Simulation summary

B2GP-PLYP-D3(BJ)//ωB97X-D3(BJ) run on the gas-phase dissociative electron attachment e⁻ + n-C4F9 → 1-C4F8⁻ + F, parent molecule: nonafluorobutyl radical (remark: not checked against measurements) finished: Eth (thermochemical, 0 K) = 2.02 eV
scalar-relativistic PBE0 run on two-atom system of uncharged He and Pt in free space, lowest-lying state found, central collision (b = 0), energy in the centre-of-mass frame (remark: not checked against measurements) finished: classical turning point at 300 eV = 0.4754 Å, classical turning point at 1000 eV = 0.3029 Å, classical turning point at 3000 eV = 0.1854 Å
rev-vdW-DF2 run on TiSi (space group Pnma, orthorhombic), (201) surface, outer planes as cut: TiSi/Ti/Ti/TiSi at depths of 0.0/0.6/0.7/1.3 Å, axes: 6.5 × 3.6 × 5.0 Å (remark: not checked against measurements) finished: γ_surf (at mid-range chemical potentials) = 2.92 J m⁻², γ_surf (Si-poor limit) = 2.84 J m⁻², γ_surf (Si-rich limit) = 3.00 J m⁻²
r²SCAN+rVV10 run on EtOH adsorbed on α-cristobalite SiO2(101) with 4.9 Si-CH3 per nm², molecular adsorption, coverage 0.61 nm⁻² finished: surface deformation energy = 0.03 eV, distortion energy of the adsorbate, E_dist,ads = 0.00 eV, interaction energy between the deformed adsorbate and the deformed surface = -0.46 eV, nonlocal vdW term of the adsorption energy = -0.19 eV
r²SCAN+rVV10 run on 5-layer stack of WS2 in AbA BaB AcA CaC AcA stacking, stacking written from the bottom layer up, anion sites capitalized (remark: not checked against measurements) finished: absolute Γ-point VBM position (referenced to the vacuum above) = -5.342 eV, proportion of the valence-band-edge state localised in layer 1 from the bottom = 3 %, proportion of the valence-band-edge state localised in layer 2 from the bottom = 20 %, proportion of the valence-band-edge state localised in layer 3 from the bottom = 39 %, proportion of the valence-band-edge state localised in layer 4 from the bottom = 31 %, proportion of the valence-band-edge state localised in layer 5 from the bottom = 7 %
optB88-vdW//rev-vdW-DF2 run on the reaction RuH2(PF3)4(g) + 1/4 (CH3)3CNH2(g) → Ru(s) + 4 PF3(g) + CH4(g) + 1/4 NH3(g) (remark: this method missed its lab check, putting depositions too far uphill) finished: E_elec(products) − E_elec(reactants) = 1.45 eV, ΔG at 200 °C with each gas at 1 bar = -1.67 eV, ΔG at 300 °C with each gas at 1 bar = -2.28 eV, ΔG at 400 °C with each gas at 1 bar = -2.88 eV
binary-encounter-Bethe (BEB) theory on Hartree-Fock orbitals with an ωB97M-V threshold run on gaseous ZnH(CF3), name: hydrido(trifluoromethyl)zinc (remark: not checked against measurements) finished: σ_max (total electron-impact ionization) = 7.28 Å², electron energy at the ionization cross section maximum = 116 eV
r²SCAN run on GaN, W_i, spin magnetic moments of 1 and 0 μB in charge states +1 and 0, respectively (remark: the same atoms are lower as another defect; such values missed their lab check) finished: emission linewidth at 0 K for hole capture by the 0 charge state = 0.34 eV